Calculated properties

bare β-Ga2O3(010), C atom (in C2H5Zn; bonded to 2 H, C and Zn) of reacted ZnEt2 (split into C2H5Zn (on Ga and O) and C2H5 (on Ga)), coverage 0.73 per nm²; r²SCAN+rVV10 (remark: the surface is metastable, as it has a lower form; other products may be lower); shortest bond length C-H 1.10 Å; longest bond length C-H 1.11 Å; bond length C-C 1.53 Å; bond length C-Zn 1.99 Å; height above the adsorbate-free surface's top heavy atom 2.1 Å
SiMe2(NMe2)2 adsorbed on a free monolayer of WS2, non-dissociative adsorption, θ = 0.72 nm⁻²; RPBE-D3//r²SCAN+rVV10 (remark: not checked against measurements); adsorption energy (negative if bound) -0.63 eV
water-induced Si–O bond rupture in a low-κ organosilicate modeled as a Si(CH₃)₃-OH cluster in aqueous solution, in neat water with 3 additional explicit waters, direct route without adduct formation; ωB97M-V/SMD//B3LYP-D4 (remark: this method missed its lab check; the change with temperature is unreliable); Gibbs energy barrier at 80 °C (largest rise from the reactants or any minimum reached first) 164.9 kJ/mol; log10 of the Eyring rate per bond in s⁻¹ (80 °C, in pure water) -11.5; Gibbs energy barrier at 160 °C (largest rise from the reactants or any minimum reached first) 179.1 kJ/mol; log10 of the Eyring rate per bond in s⁻¹ (160 °C, in pure water) -8.6
low quartz (silica), Al_Si–Mg_Si center, charge-state-specific ground-state geometry; HSE06 (remark: depends on the cell's size; not checked against measurements); lowest principal value of the elastic dipole (positive if it expands the crystal) (charge -1, Fermi level at the valence band top) -7.8 eV; middle principal value of the elastic dipole (positive if it expands the crystal) (charge -1, Fermi level at the valence band top) 10.8 eV; highest principal value of the elastic dipole (positive if it expands the crystal) (charge -1, Fermi level at the valence band top) 17.3 eV
gaseous CoCp(chd)⁻, doublet, anion of: (1,3-cyclohexadiene)(cyclopentadienyl)cobalt; ωB97X-D3(BJ); Hirshfeld charge on the Co atom 0.06 e; Hirshfeld charge on the cyclopentadienyl ligand -0.46 e; Hirshfeld charge on the 1,3-cyclohexadiene ligand -0.61 e; Hirshfeld spin population on the Co atom 1.14; Hirshfeld spin population on the cyclopentadienyl ligand 0.08; Hirshfeld spin population on the 1,3-cyclohexadiene ligand -0.21
isolated N atom on free-standing graphene containing a 21.8° tilt GB composed of five- and seven-membered rings, at its landing spot on the sheet; r²SCAN+rVV10 (remark: bonds of the sheet break open); distance from the sheet's mid-plane 1.04 Å; Bader charge of N -1.14 e; magnetic moment in the PAW sphere of N 0.41 μB; shortest distance from the guest N to the sheet's C 1.35 Å; largest displacement of an atom of the sheet 1.06 Å; net spin moment 1 μB
ZrCl₄_ads + H_ads → ZrCl₃_ads + HCl_ads on the Al-terminated D023-ZrAl₃(110) surface; r²SCAN+rVV10//rev-vdW-DF2 (remark: the same calculation in rev-vdW-DF2 missed its lab check); activation barrier from the separately adsorbed reactants 2.69 eV
the gas-phase dissociative ionization e⁻ + GeH3(hmds) → GeH3⁺ + hmds + 2 e⁻, hmds: bis(trimethylsilyl)amido; r²SCAN-D4//ωB97X-D3(BJ) (remark: not checked against measurements); thermochemical threshold energy at 0 K 11.64 eV
HfZrO4 in Pc, N on O's site next to Sr on Hf's site, an ordered alloy, in its lowest form at each charge; DD-r²SCAN (remark: not checked against measurements); lowest principal value of the elastic dipole (positive if it expands the crystal) (charge +1, Fermi level at the valence band top) 14.5 eV; middle principal value of the elastic dipole (positive if it expands the crystal) (charge +1, Fermi level at the valence band top) 18.7 eV; highest principal value of the elastic dipole (positive if it expands the crystal) (charge +1, Fermi level at the valence band top) 27.5 eV
amorphous GaZnO_x (Ga/Zn = 5/1), O atom (of a hydroxyl; neighbours Ga at 1.85 Å (which has 4 O), Zn at 2.13 Å (5 O); H at 0.981 Å; 0.98 Å from the defect) at interstitial H (charge -1; as a hydroxyl; nearest metals Ga at 2.3 Å, Ga at 2.5 Å, Ga at 2.6 Å, Zn at 2.7 Å and Ga at 2.9 Å); HSE06 ΔSCF on r²SCAN geometries (remark: a learned potential made the glass; metals trap two of the electrons; without the cell's charged background, about 0.2 eV higher per unit of positive charge); core-level O 1s binding-energy shift (relative to its element's mean in the defect-free film) 0.71 eV
the reaction Zn(C2H5)(acac)* → Zn(acac)* + C2H5* on Co(0001), acac: acetylacetonate; harmonic transition-state theory on optB88-vdW//rev-vdW-DF2 (remark: the same calculation in rev-vdW-DF2 missed its lab check on barriers; a bond is so stretched that an adsorbate may be little more than its pieces); log10 of the forward rate constant in s⁻¹ (200 °C) 10.8; log10 of the forward rate constant in s⁻¹ (300 °C) 11.2; log10 of the forward rate constant in s⁻¹ (400 °C) 11.5
the gas-phase insertion AlF3 + GeH2 → Al(GeH2F)F2; r²SCAN-D4//ωB97X-D3(BJ) (remark: a species has a lower isomer); reaction enthalpy at 298 K -78.9 kJ/mol
H atom in an interstitial position near the boundary between orthorhombic HfO₂(100) and amorphous SiO₂, host a-SiO₂, depth from interface 1: 1.9 Å, bonded neighbors: 1 O at q = +1, 1 Si at q = -1; HSE06 (remark: one site in one model; the H stays a proton, with its electrons on the stack's own atoms; its depth differs with its charge; this method missed its lab check); effective correlation energy U (charge 0) -3.17 eV
bare CoSi2(111), ending in a Si-Co-Si trilayer, ordered monolayer of the carboxylic acid C13H26O2 (R-COOH → RCOO* + ½ H2, R = dodecyl), areal density 4.1 nm⁻², 2-molecule supercell; optB88-vdW on rev-vdW-DF2 geometries (remark: this kind of calculation missed its lab check; such changes were mostly too negative; noisy by about 0.05 eV); change in work function on coating -2.56 eV
bare Cu(110), surface Cu atom (bonded to 7 Cu, and to Si of the adsorbate; level with the adsorbate-free surface's top heavy atom; one of 2 alike) beside the adsorbed product of the step SiH2Cl2 → SiH2Cl* + Cl*, coverage 0.93 per nm²; PBEsol ΔSCF on r²SCAN+rVV10 geometries (remark: its lab check passed, but had no case like this; the product may have lower forms); core-level Cu 2p3/2 binding energy (from the Fermi level, calibrated to one measured line) 932.57 eV; core-level Cu 2p3/2 binding-energy shift (relative to the substrate's own line) -0.24 eV
Ru(0001), with a quarter layer of O in hcp hollows (2×2), band of the in-plane vibration of H bonded to three Ru (the higher in wavenumber of 2 such; one mode per cell) at the reacting site after the step Pt(MeCp)Me3 → C9H15Pt* + H* (Pt(MeCp)Me3 dissociates at a C-H bond of the ring's methyl), 1.0 nm² cell; r²SCAN+rVV10 (remark: such values missed their lab check in r2SCAN+rVV10; the product may have lower forms); harmonic wavenumber 894 cm-1; harmonic wavenumber with D in place of H 638 cm-1
niobium-doped 2H-MoTe₂ (P63/mmc) at a doping level of 5.4×10²⁰ atoms/cm³ (4.17% Mo-site substitution), layered crystal in bulk form, neutral dopant superlattice, r2SCAN+rVV10 cell parameters of the undoped host, SOC excluded; HSE06 on r²SCAN+rVV10 geometries (remark: not checked against measurements); energy of the conduction valley at K relative to the band edge (undoped host) 0.176 eV; change on doping in the energy of the conduction valley at K relative to the band edge 0.012 eV; depth of the valence valley at K below the valence band edge (undoped host) 0.052 eV; change on doping in the depth of the valence valley at K below the valence band edge -0.023 eV
CO on a Ge(100)-(2×1) slab whose dimers each hold one SH and one H, with all SH on the same side of the row, non-dissociative adsorption, θ = 0.78 nm⁻²; ωB97M-V//r²SCAN+rVV10 (remark: not checked against measurements); adsorption energy (negative if bound) -0.15 eV
SiH₃SiH₂ on the CH₃-modified TaSi₂(10-12) slab (silicon termination, initial CH₃ surface density 7.9 per nm²), in-plane cell area 1.53 nm²; r²SCAN+rVV10//rev-vdW-DF2 (remark: the same calculation in rev-vdW-DF2 missed its lab check on clean surfaces; the surface itself rearranges; the layer rearranges into a higher form than its reference, and a lower one may exist; an adsorbed state may be short-lived; the layer has a lower arrangement that the search missed); formation energy (against SiH4(g) and H2(g)) -0.78 eV
amorphous InZnO_x (In/Zn = 1/3), Zn atom (bonded to 4 O; 2.43 Å from the defect) at an O vacancy (charge +2; the missing O was bonded to 1 In and 3 Zn; nearest metals Zn at 2.2 Å, Zn at 2.4 Å, Zn at 2.4 Å, In at 2.6 Å and Zn at 3.1 Å); r²SCAN (remark: not checked against measurements; a learned potential made the glass; without the cell's charged background, about 0.2 eV higher per unit of positive charge; with the core hole its sign may differ); initial-state Zn 1s binding-energy shift (relative to its element's mean in the defect-free film) 0.50 eV; initial-state Zn 1s binding-energy shift (relative to the same atom without the defect) 0.28 eV
otherwise clean InN(10-10), reaction SiH3* → SiH2* + H* (decomposition of an adsorbed fragment; the group's H moves to a surface N atom that is two bonds from its site, and its Si atom bonds to a surface In atom that is three or more bonds from its site) at two bonded surface atoms (In-H and N-SiH3), 1.61 nm² cell; r²SCAN+rVV10 (remark: other bonds change too; the product isn't quite the equation's); zero-point correction to the reaction energy 0.02 eV
intermediate in the gas-phase exchange of ligands between SnCl₂ and BBr₃ to give SnBrCl and BBr₂Cl, singlet spin state, old bonds retained alongside the new; ωB97M-V//ωB97X-D3(BJ) (remark: not checked against measurements); enthalpy at 298 K relative to the separated reactants -39.8 kJ/mol
one zirconium atom on an unsupported 1H-phase MoTe₂ monolayer with one tellurium vacancy on the upper side, relaxed adsorption geometry, approach from above, periodic sheet of 62 atoms; r²SCAN+rVV10; highest filled level relative to the vacuum (on the atom's side) -4.76 eV; lowest empty level relative to the vacuum (on the atom's side) -3.74 eV
gaseous TaF5(CO), name: carbonylpentafluorotantalum; binary-encounter-Bethe (BEB) theory on G0W0 levels//ωB97X-D3(BJ) (remark: not checked against measurements); total electron-impact ionization cross section at 200 eV 11.1 Å²; total electron-impact ionization cross section at 500 eV 7.38 Å²; total electron-impact ionization cross section at 1000 eV 4.70 Å²